Computed values

We ran r²SCAN on Y3Fe2Si3 [Cmcm] and found that its bulk modulus is 93 GPa.

We ran r²SCAN+rVV10 on the (001) surface of SbAsS3 [Pnma] and found that its surface energy is 0.19 J m-2.

We ran r²SCAN+rVV10 on ErFeB [P4/nmm] (remark: 4f levels left out) and found that its calculated bandgap is 0.00 eV.

We ran GGA-PBEsol on the (011) surface of Ti2N [Cmcm] and found that its surface energy is 2.22 J m-2.

We ran r²SCAN+rVV10 on Ni3TeSe [R3] (remark: with most of the surface rearranged) and found that its mean surface energy of the equilibrium morphology is 0.757 J m-2, its fractional area of the dominant set of symmetry-equivalent faces on the Wulff polyhedron is 65 %, its equilibrium crystal shape (ECS) flatness is 1.53, its equilibrium crystal shape (ECS) elongation is 1, its sphericity (Wulff construction) is 0.89 and its formation energy of a 5 nm nanoparticle is -0.127 eV per atom.

When Ag8ZrTe6 [R-3] is calculated with HSE06 with spin-orbit coupling, the Eg (HSE06+SOC) is 0.22 eV and the signed inversion gap at the HSE06 level (positive if normal, negative if inverted) is 0.22 eV.

We ran r²SCAN on Ti6AuGa [Pm-3] and found that its cell volume per atom is 16.3 Å3/atom.

We ran RPBE on the (011) surface of Tm2PdAs [P21/m] and found that its DFT-RPBE CO adsorption energy is -1.17 eV.

We ran r²SCAN on ordered Hf0.2Ti0.8N [I4/m] and found that its cell volume per atom is 10.0 Å3/atom.

We ran r²SCAN on HgRh2S4 [Fd-3m] and found that its cell volume per atom is 19.0 Å3/atom.

We ran HSE on LuYO2(O2) [P3m1] and found that its calculated bandgap is 4.83 eV.

When La16MgNi7Ir8O48 [P-1] is calculated with r²SCAN+U (remark: the magnetic order is undecided), the magnetic moment per atom is 0.05 Bohr magnetons per atom.

We ran r²SCAN on Mg2AuGa [P21/m] and found that its bulk modulus is 67 GPa.

We ran r²SCAN on CsCu3S2 [P-3m1] and found that its ρ_calc is 3.93 g/cm3, its formation energy ΔEcp relative to the most competing phases is -36 meV atom⁻¹ and its energy of cohesion is 3.67 eV per atom.

When defect chalcopyrite ZnIn2Se4 is calculated with r²SCAN+rVV10, the ρ_calc is 5.40 g/cm3, the formation energy ΔEcp relative to the most competing phases is -20 meV atom⁻¹ and the energy of cohesion is 3.26 eV per atom. In the lab, it shows a density of 5.44 g/cm³ (defect chalcopyrite).

When the (51-1) surface of Fe8Co2Si [C2/m] is calculated with r²SCAN, the E_vac − EF is 4.81 eV.